Task: estimate the harmonic transition-state theory on r²SCAN+rVV10//rev-vdW-DF2 result for the reaction HCl* → Cl* + H* on Al/Co-terminated CoAl(110) precovered with 7.7 Cl per nm² (0.91 nm² cell) (remark: the same calculation in rev-vdW-DF2 missed its lab check on clean surfaces' barriers; any barrier to entering the layer is left out; the saddle is mainly another motion than the bond's breaking; the slab's lower magnetic state isn't used).
Answer: log10(reaction probability per collision from the gas) at 300 °C, site blocking by the layer ignored -3.0

Q: What does TASK give for V_W near the a-HfO<sub>2</sub>/1L-WSe<sub>2</sub> interface (3.2 Å inside the 1L-WSe<sub>2</sub> from interface 1, site with 6 bonds to Se) (remark: one site in one model; the carrier is trapped on other atoms nearby; the same calculation in HSE06 missed its lab check)?
A: The energy separation from the monolayer WSe<sub>2</sub> VBM up to the (-1/-2) transition level is 0.83 eV.